DFT results

CoFe₃Ni₆ in #11 by DFT-PBEsol → magnetization M 1.33 μB per atom
AlCo₃Mn₂ (010) in #65, 11.9 Å thick film by DFT-HSE06 → magnetization M 1.91 μB per atom
Cu₄MnSc₅ (110) in #123, 9.0 Å thick film by EV93 → magnetization M 0.22 μB per atom
CaMnFeGe2 in I-4m2, (100) surface, 3.9 Å film by DFT-r2SCAN → magnetization M 1.00 μB per atom
Fe₇V₆ in #166 by DFT-r2SCAN (remark: doubtful) → magnetization M 0.93 μB per atom
AgS₈V₄ (001) in #119, 4.8 Å thick film by DFT-r2SCAN → magnetization M 0.38 μB per atom
EuPd₃ (111) in #221, 9.5 Å thick film by DFT-PBEsol → magnetization M 1.62 μB per atom
CoFe₅Mn₂ (100) in #107, 3.9 Å thick film by DFT-HSE06 → magnetization M 3.09 μB per atom
Al₂Ni₂PtRu, (110) thin film, thickness ≈ 8 Å, Cu substituted for the outermost Al by DFT-PBEsol → magnetization M 0.04 μB per atom
Co₃Nb₂Ru (101̄0) in #194, 12.4 Å thick film by HSE12 → magnetization M 1.05 μB per atom
AgCo₃Cu₂ in #156 by DFT-PBEsol → magnetization M 0.80 μB per atom
AgCl₃Co in #36, two-dimensional crystal, 1 ML by HISS (remark: not the ground state) → magnetization M 0.60 μB per atom
Fe₆Ge₄Sc (0001) in #166, 6.5 Å thick film by DFT-r2SCAN (remark: not the ground state) → magnetization M 1.51 μB per atom
Fe₂Pd₄Pt₂V in #12 by DFT-PBEsol (remark: doubtful) → magnetization M 0.61 μB per atom
inverse Heusler Mn2CoGe in F-43m, (110) surface, 8.0 Å film by DFT-PBEsol (remark: doubtful: the run may have ended in a false, metastable or unconverged electronic or spin state) → magnetization M 1.16 μB per atom
In₅Sc₄Ti (101) in #123, 9.3 Å thick film by r2SCAN+rVV10 (remark: doubtful) → magnetization M 0.02 μB per atom
Ba2SrMnS6 in Fm-3m by OFR2 → magnetization M 0.35 μB per atom
Al₄CdMnO₈ in #216 by DFT-HSE06 → magnetization M 0.36 μB per atom
D03 Fe₃Ge (110), 8.0 Å thick film by DFT-PBEsol → magnetization M 1.52 μB per atom
CeCuOTe (100) in #129, 4.0 Å thick film by PBEsol+SOC → magnetization M 0.24 μB per atom
Al₄Co₃Ru₅Ta₄ in #215 by DFT-PBEsol → magnetization M 0.18 μB per atom
Fe4ZnGa in C2/m, (110) surface, 7.0 Å film by HISS → magnetization M 1.88 μB per atom
double perovskite CoFeLa₂O₆ (112̄0) in #148, 5.4 Å thick film by DFT-HSE06 → magnetization M 0.70 μB per atom
YFe6Si6 in P6/mmm, (10-11) surface, 7.4 Å film by DFT-PBEsol → magnetization M 0.65 μB per atom